Simulation summary

amorphous InGaZnO4 of low density (4.75 g/cm³), O atom (bonded to 2 Ga and 1 Zn; 2.73 Å from the defect) at an O vacancy holding one H (charge -1; as H on metal; the missing O was bonded to 1 In, 2 Ga and 1 Zn; nearest metals Ga at 1.9 Å, Ga at 2.2 Å, In at 2.3 Å, Ga at 2.9 Å and Zn at 3.0 Å)
functional: r²SCAN
remark: such values missed their lab check; a learned potential made the glass; metals trap two of the electrons, and in HSE06 such forms are almost never as stable as charge +1
NQCC C_Q for ¹⁷O: 5.49 MHz
asymmetry ηQ of the quadrupole coupling tensor: 0.46